Computed values

| Compound | Space group | Functional | Remark | Result | measured |
|---|---|---|---|---|---|
| Ir3RhFe3 | P6_3/m | r²SCAN | - | DOS at EF 0.74 per eV per atom | - |
| Mn13Ho10C18 | I-43m | r²SCAN | - | Fermi-level DOS projected onto Ho 5d orbitals (per eV per Ho atom) 0.074; Fermi-level DOS projected onto Mn 3d orbitals (per eV per Mn atom) 0.21; Fermi-level DOS projected onto C 2p orbitals (per eV per C atom) 0.047 | - |
| Ru3Zr3Ge2B | P-62m | r²SCAN | - | average Bader charge of Zr 1.63 e; average Bader charge of Ru -0.67 e; average Bader charge of Ge -1.16 e; average Bader charge of B -0.55 e | - |
| GaEuTeO6 | P312 | r²SCAN | - | mean atoms-in-molecules (AIM) basin volume for Eu 15.7 Å³; mean atoms-in-molecules (AIM) basin volume for Ga 6.9 Å³; mean atoms-in-molecules (AIM) basin volume for Te 8.4 Å³; mean atoms-in-molecules (AIM) basin volume for O 13.8 Å³ | - |
| Ti2VNi | P4/mmm | r²SCAN | - | logarithmic volume derivative of the magnetic moment 3.19; bulk modulus B 138 GPa | - |
| NaZn3H2As3O12 | C2/c | r²SCAN | - | energy above hull (E_hull) 0.0 meV/atom; E_coh 4.02 eV/atom; ρ 4.58 g/cc | density = 4.49 g/cm³ (o'danielite, calculated from X-ray cell) |
| C10H13NO5 | P-1 | r2SCAN+rVV10 shifted to the HSE06 gap | - | direct absorption edge (α = 1 μm⁻¹) 5.64 eV; calculated blueshift of the absorption onset from the bandgap 0.20 eV; direct absorption edge (α = 10 μm⁻¹) 5.74 eV; α_direct at λ = 589 nm 0.00 per μm; ideal solar cell efficiency η (thickness L = 0.5 μm, direct absorption) 0.0 % | - |
| Ac2LiCsS4 | Cmcm | r2SCAN+rVV10 | - | m*h,∥c 1.1 m_e; hole mass along the a-axis 3.8 m_e; hole eff. mass (b direction) 7.7 m_e | - |
| PtAsO4 | I4_1md | r²SCAN | metallic, and in good metals electrons carry most of the heat | bulk/shear modulus ratio 2.96; longitudinal sound velocity 5.86 km s⁻¹; transverse acoustic velocity 2.83 km s⁻¹; average speed of sound 3.18 km s⁻¹; Debye temperature 428 K; minimum phonon thermal conductivity 1.3 W/m-K | - |
| Sc8SiSe4S3 | R-3m | r²SCAN | - | ρλ along the worst axis 28.7 ×10⁻¹⁶ Ω m² | - |
| Bi4Sr3BaO12 | P1 | r2SCAN shifted to the HSE06 gap | - | calculated blueshift of the absorption onset from the bandgap 0.90 eV; direct absorption edge (α = 10 μm⁻¹) 2.02 eV; α_direct at λ = 589 nm 38 per μm; ideal solar cell efficiency η (thickness L = 0.5 μm, direct absorption) 10.5 % | - |
| Co3Fe4 | R-3m | r²SCAN | - | ωp 6.68 eV; √⟨v_F²⟩ 6.51 ×10⁵ m/s; ρλ 9.12 ×10⁻¹⁶ Ω m²; lowest plasma frequency ωp 6.53 eV; max. plasma freq. 6.75 eV; resistivity scaling figure of merit ρλ for the best axis 8.63 ×10⁻¹⁶ Ω m² | - |